Calculated properties

Hf9 N24 Ta7 in C2, monoclinic, (11-1)-oriented surface by r2SCAN => surface formation energy 1.39 J m⁻²
anti-CdI2-type Ti2O by r2SCAN => density 5.11 g/cm^3, ΔE vs. competing phases 6 meV per atom, E_coh 6.05 eV per atom, DOS at EF 0.31 per eV per atom [lab value: density 5 g/cm³ (hexagonal, X-ray density)]